First-principles data

Crystal  Space group  System  Functional  Remark  Isotropic ⁶¹Ni hyperfine interaction [MHz]
monoclinic zirconium dioxide  No. 14  Ni_Zr, charge +1, spin 1/2, about C1 symmetry, nucleus: Ni with 6 O at 1.84 to 2.05 Å, part of the defect, 1.93 Å from the atom with the most spin  r²SCAN on HSE06 geometries  transition-metal guests' couplings missed their lab check; a lower, rearranged state exists; much of the isotropic part may be the PAW potential's error; the orbital term is left out, and may be large  17.6
rutile titanium dioxide  No. 136  Ni_Ti, charge -1, spin 1/2, about C2h symmetry, nucleus: Ni with 6 O at 1.91 to 2.05 Å, part of the defect and with the most spin  DFT-HSE06  transition-metal guests' couplings missed their lab check; much of the isotropic part may be the PAW potential's error; the orbital term is left out, and may be large  47.7